AgAuSnO2 [C2/c] by mBJ (remark: doubtful) => reciprocal of the direction-averaged inverse hole effective mass 0.531 m₀
TiRuSi [Pnma], ε_[010] = +2%, uniaxial by DFT (PBEsol) (remark: doubtful: the average over energy may be far from the value at the Fermi level itself, and can even change the other way) => N(E) within ~0.4 eV of E_F 0.560 states/eV per atom
CaMgTi4O10 [Amm2], -0.5% uniaxial strain along [001] by HSE06 hybrid DFT => average volume per atom 13.9 Å^3/atom
TaAlRu [Pmma] by r2SCAN+D3(BJ)-ATM => N(E) within ~0.4 eV of E_F 0.578 states/eV per atom
C14H10Br2 [P2_1/c], external pressure of 1 GPa by HLE17 => calculated min. direct gap 3.723 eV
RbKSrCr2O8 [R3m], (0001) in-plane biaxial strain of +4.5%, no out-of-plane cell relaxation by HLE16 (remark: doubtful) => reciprocal of the direction-averaged inverse hole effective mass 5.506 m₀
TaPd2Au [I4/mmm] by EAM (force field) (remark: doubtful: it relaxed to a cell whose proportions differ from the given one's by over 8%) => lowest Γ-point phonon frequency excluding acoustic modes (imaginary reported as negative) 82.97 cm-1
Cu2MoCl6 [R-3], (0001)-plane biaxial strain: -0.75% by DFT-LDA => net spin moment 0.22 μ_B/atom
LiAs3O8 [C2/m], (001)-plane biaxial strain: +1.5% by HSE06 hybrid DFT => calculated bandgap 2.93 eV
Hf4MoSe5Te5 [P3m1] by rev-vdW-DF2 => enthalpy of formation -0.88 eV atom⁻¹
CdMg5S6 [P3m1] by PET-OMat-S (machine-learned potential) => incompressibility 55 GPa
Rb3ReO4 [Imm2], +1.2% uniaxial strain along [001] by MACE-MPA-0+D3(BJ) (machine-learned potential) (remark: doubtful: it relaxed to a cell whose proportions differ from the given one's by over 8%) => energy difference ΔE with respect to the unstrained lattice 0.310 meV per atom, σ (uniaxial, tension positive) 0.368 GPa
ordered GaTe0.5S0.5 [P4/mmm], external pressure of 1 GPa by r2SCAN meta-GGA => N(E) within ~0.2 eV of E_F 0.322 states/eV per atom, Fermi-surface average of v_F 9.368 10⁵ m/s
PtGe4 [P3_121] by SevenNet-0 (machine-learned potential) => elastic stiffness c44 19.67 GPa, VRH Poisson's ratio 0.418, polycrystalline longitudinal sound velocity 3.462 km/s, transverse elastic wave velocity in the polycrystal 1.300 km/s, Debye temperature (elastic) 165.9 K
STe2 [Fmm2] by rev-vdW-DF2 => calculated bandgap 0.00 eV
TaNb3As4Se4 [C2], at 5 GPa by HSE06 hybrid DFT => calculated bandgap 0.00 eV